Calculated properties

At the r²SCAN+rVV10 level, the (10-2) surface of CaThAsI3 in P21/m shows a specific surface energy of 0.22 J/m^2.
According to r²SCAN+rVV10, Ag<sub>2</sub>PdO<sub>2</sub> (013) in Immm has a specific surface energy of 1.05 J/m^2.
At the r²SCAN+rVV10 level, BaNiPb<sub>3</sub> (001) in I4mm (spin-restricted) shows a specific surface energy of 0.78 J/m^2.
At the DFT (r2SCAN) level, LaScO<sub>3</sub> (130) in Imma shows a specific surface energy of 1.43 J/m^2.
At the DFT (PBE) level, La<sub>5</sub>Si<sub>3</sub> (001) in I4/mcm (differently terminated) shows a specific surface energy of 0.76 J/m^2.
At the r²SCAN+rVV10 level, NiGe<sub>2</sub> (110) in Fm-3m (spin-restricted) shows a specific surface energy of 1.10 J/m^2.
At the DFT (r2SCAN) level, BeZnAl<sub>6</sub>As<sub>8</sub> (11-20) in P3m1 shows a specific surface energy of 0.71 J/m^2.
According to r²SCAN+rVV10, Ta<sub>7</sub>Mo<sub>2</sub>Tl (001) in P4/nmm has a specific surface energy of 0.49 J/m^2.
At the DFT (r2SCAN) level, CrB-type NiB (130) (spin-restricted) shows a specific surface energy of 1.98 J/m^2.
At the DFT (r2SCAN) level, CaMgSi (210) in Pnma shows a specific surface energy of 0.94 J/m^2.
At the DFT (r2SCAN) level, LaMo<sub>3</sub>B<sub>3</sub> (111) in Pm-3n (remark: perhaps lowered by a distortion) shows a specific surface energy of 1.45 J/m^2.
According to r²SCAN+rVV10, the (01-15) surface of ThB2C in R-3m has a specific surface energy of 2.23 J/m^2.
According to r²SCAN+rVV10, the (100) surface of Rb3YAs2 in Ibam has a specific surface energy of 0.26 J/m^2.
According to r²SCAN+rVV10, Cs<sub>2</sub>Pd<sub>3</sub>PtSb<sub>4</sub> (001) in P2 (differently terminated) has a specific surface energy of 0.51 J/m^2.
At the DFT (r2SCAN) level, Ba<sub>2</sub>Pd<sub>2</sub>In (001) in Immm shows a specific surface energy of 0.49 J/m^2.
According to r²SCAN+rVV10, the (100) surface of rock-salt YN in Fm-3m has a specific surface energy of 1.33 J/m^2.
At the DFT (r2SCAN) level, Ba<sub>2</sub>YNbO<sub>6</sub> (311) in Fm-3m shows a specific surface energy of 1.34 J/m^2.
According to DFT (r2SCAN), the (110) surface of MnGa4 in Im-3m (another cut, no spin) has a specific surface energy of 1.42 J/m^2.
At the r²SCAN+rVV10 level, Rb<sub>2</sub>CuHS<sub>2</sub> (100) in P2<sub>1</sub>/m shows a specific surface energy of 0.30 J/m^2.
According to DFT (PBE), CsRu<sub>2</sub>Se<sub>2</sub> (001) in I4/mmm (differently terminated) has a specific surface energy of 0.39 J/m^2.
According to r²SCAN+rVV10, the (010) surface of CuFe2S6 in Pmn21 (no spin) has a specific surface energy of 0.40 J/m^2.
At the DFT (r2SCAN) level, Pr<sub>2</sub>FeCoSi<sub>6</sub> (001) in Cm (spin-restricted) shows a specific surface energy of 1.47 J/m^2.
According to DFT (PBE), Ca<sub>3</sub>Pb (110) in Pm-3m (differently terminated) has a specific surface energy of 0.78 J/m^2.
According to r²SCAN+rVV10, Ba<sub>2</sub>Sr<sub>2</sub>Mo<sub>3</sub>O<sub>10</sub> (001) in I4/mmm has a specific surface energy of 1.00 J/m^2.